First-principles data

Crystal; Space group; Case; measured; Theory; Remark; Result
Y2TiAlO6; Fm-3m, No. 225; -; -; LAK; -; "density of states within about 0.2 eV of the Fermi level 0.404 states/eV per atom; spin polarisation near the Fermi level 79.10 %; largest spin moment on one atom 0.548 μB"
PbSnPF; Amm2, No. 38; at 2 GPa; -; DFT-PBEsol; -; "density of states within about 0.2 eV of the Fermi level 0.257 states/eV per atom; mean Fermi velocity 5.700 10⁵ m/s"
Ba2InVO6; P4/mmm, No. 123; -; -; DFT (r2SCAN); -; density of states within about 0.2 eV of the Fermi level 0.091 states/eV per atom
MoCoNiSi6; I4mm, No. 107; +1.5% biaxial strain in the (001) plane; -; DFT (LDA); -; density of states within about 0.2 eV of the Fermi level 0.356 states/eV per atom
FePt2Ni; Pmmm, No. 47; -; -; revPBE; -; "density of states within about 0.2 eV of the Fermi level 1.037 states/eV per atom; mean Fermi velocity 3.069 10⁵ m/s; spin polarisation near the Fermi level -49.41 %; largest spin moment on one atom 3.111 μB"
YHf2Zr; P-6m2, No. 187; -; -; vdW-DF-C09; -; "density of states within about 0.2 eV of the Fermi level 0.909 states/eV per atom; mean Fermi velocity 2.694 10⁵ m/s"
Ni2GaAs; Pmc21; +4.5% shear strain between [010] and [001]; -; vdW-DF-C09; -; density of states within about 0.2 eV of the Fermi level 0.382 states/eV per atom
PtCuNi; F-43m; -; -; DFT (r2SCAN); -; "density of states within about 0.2 eV of the Fermi level 1.032 states/eV per atom; mean Fermi velocity 2.320 10⁵ m/s; spin polarisation near the Fermi level -74.21 %; largest spin moment on one atom 0.916 μB"
IrPdSi2; Pmn21; -; -; DFT-PBE; -; density of states within about 0.2 eV of the Fermi level 0.189 states/eV per atom
RuCoNi2B4; Pm, No. 6; -; -; DFT-PBE; -; density of states within about 0.2 eV of the Fermi level 0.405 states/eV per atom
RhCuAl6; P-6m2; at 2.5 GPa; -; DFT-PBE; -; density of states within about 0.2 eV of the Fermi level 0.343 states/eV per atom
MoReS4; P-6m2; -; -; rVV10; -; "density of states within about 0.2 eV of the Fermi level 0.539 states/eV per atom; spin polarisation near the Fermi level 24.55 %; largest spin moment on one atom 0.377 μB"
GaVTe4; P-6m2, No. 187; -; -; PBE+D3(BJ); -; "density of states within about 0.2 eV of the Fermi level 0.778 states/eV per atom; spin polarisation near the Fermi level -28.23 %; largest spin moment on one atom 0.767 μB"
NbW2CN2; Cm, No. 8; -0.75% biaxial strain in the (001) plane; -; rev-vdW-DF2; -; "density of states within about 0.2 eV of the Fermi level 0.309 states/eV per atom; energy relative to the unstrained cell 2.755 meV/atom; mean in-plane stress, positive in tension -5.680 GPa"
monoclinic WP2; -; at 3 GPa; -; DFT-PBE; -; density of states within about 0.2 eV of the Fermi level 0.283 states/eV per atom
LuFe2O4; R-3m, No. 166; no spin; -; DFT (r2SCAN); -; density of states within about 0.2 eV of the Fermi level 0.588 states/eV per atom
LiPd4AgAl2; R-3m, No. 166; -; -; r2SCAN+rVV10; -; density of states within about 0.2 eV of the Fermi level 0.370 states/eV per atom
WRu3; Pmmm; -; -; SCAN; -; "density of states within about 0.2 eV of the Fermi level 0.882 states/eV per atom; mean Fermi velocity 4.340 10⁵ m/s"
PtTa2S4Se2; -; free-standing 2D crystal; -; DFT (r2SCAN); -; density of states within about 0.2 eV of the Fermi level 0.147 states/eV per atom
Cd3SnTe4; P4/mmm, No. 123; on the lattice of Pb3SnTe4; -; DFT (r2SCAN); doubtful; density of states within about 0.2 eV of the Fermi level 0.231 states/eV per atom
HfTe2; P-3m1, No. 164; -; -; r2SCAN+rVV10; -; "density of states within about 0.2 eV of the Fermi level 0.230 states/eV per atom; mean Fermi velocity 4.757 10⁵ m/s"
NbVO4; Cmmm, No. 65; -; -; DFT (r2SCAN); -; "density of states within about 0.2 eV of the Fermi level 0.235 states/eV per atom; spin polarisation near the Fermi level 92.33 %; largest spin moment on one atom 1.794 μB"
Ni3Fe; R-3m, No. 166; -; Ni3Fe (phase not stated): ordered moment = 2.91 μB (for Fe); revTPSS; -; "density of states within about 0.2 eV of the Fermi level 1.078 states/eV per atom; mean Fermi velocity 2.962 10⁵ m/s; spin polarisation near the Fermi level -69.33 %; largest spin moment on one atom 2.524 μB"
RbLi2BaSe4; I4mm, No. 107; -; -; DFT-PBEsol; doubtful; density of states within about 0.2 eV of the Fermi level 0.233 states/eV per atom